Calculations on Cs2SiTe3 (C2/m) with hybrid DFT (HSE06) yield a computed bandgap of 1.8 eV.
With DFT (r2SCAN), we obtain for BaCsP (P4/nmm) a ρ of 3.87 g/cm^3, an energy relative to competing phases of 33 meV per atom and a cohesion energy of 2.89 eV per atom.
Calculations on Cu₂GdO₄Cl (P4/mmm) with DFT (r2SCAN) yield a maximum on-site magnetic moment of 6.83 Bohr magnetons, a volume magnetization μ0M of 0.52 T and an absolute DOS spin polarization at EF of 36 %.
With DFT (PBE), we obtain for YCoB₂O₆ (R3̄) a ρ of 4.42 g/cm^3, an energy relative to competing phases of 68 meV per atom and a cohesion energy of 6.39 eV per atom.
With optB86b-vdW, we obtain for Ti₂ZrS₆ (P3̄1m) a magnetic moment per atom of 0.0 Bohr magnetons per atom.
When CdLi2SiS4 (orthorhombic, Pmn21) is measured, the band gap is 3.76 eV and the density is 2.88 g/cm³ (X-ray density). Calculations on CdLi₂SiS₄ (I4̄) with HSEsol yield a computed direct band gap of 4.49 eV and a ρ of 2.88 g/cm^3.
With r2SCAN0, we obtain for RbB2F7 (C2) a computed direct band gap of 11.75 eV, a ρ of 2.52 g/cm^3 and an energy relative to competing phases of 10 meV per atom.
With DFT (r2SCAN), we obtain for BaY2MnS5 (I4/mcm) an average volume per atom of 23 A^3/atom.
With DFT (r2SCAN), we obtain for AlNi₃Mg₂ (R3̄m) a formation energy per atom of -0.3 eV per atom.
With r2SCAN+U, we obtain for tungsten trifluoride (Pm3̄m) a maximum on-site magnetic moment of 1.50 Bohr magnetons, a volume magnetization μ0M of 0.00 T and an energy gain of the FM state over the most stable alternative spin configuration of -110 meV per magnetic atom.
With DFT (PBE), we obtain for IrEu₂H₆Cl (R3̄m) an average volume per atom of 14 A^3/atom.
With r2SCAN+U, we obtain for Fe₂CaSiO₆ (Cc) a computed bandgap of 2.7 eV.
With r2SCAN+rVV10, we obtain for RbYHgS3 (Cmcm) a magnetic moment per atom of 0.0 Bohr magnetons per atom.
Calculations on Al₂AgLa (Cmcm) with DFT (r2SCAN) yield a formation energy per atom of -0.4 eV per atom.
Measurements on As2O3 (phase not stated) find a formation enthalpy of -157 kcal/mol (298 K). With r2SCAN+D4, we obtain for arsenic(III) oxide (C2) a formation energy per atom of -1.3 eV per atom.
Calculations on Be₄ZnO₅ (P2₁) with hybrid DFT (HSE06) yield a computed direct band gap of 6.85 eV.